DFT results

B1WC run on Na2BePbP2 (P3m1), -3% biaxial strain in the (0001) plane, other dimensions held finished: calculated bandgap energy = 0.70 eV